DFT results

Calculations on Ru$_{2}$TaZr (space group P4/mmm, no. 123) with SCAN+rVV10 yield an electronic DOS in a window of about ±0.2 eV centered on the Fermi energy of 0.772 states/eV per atom and a Fermi velocity averaged over the Fermi surface of 3.653 10⁵ m/s.

Calculations on Hg$_{6}$PbMgSe$_{8}$ (space group Pm, no. 6) with PET-OMat-S (machine-learned potential) yield a V/N of 31.4 Å³/atom.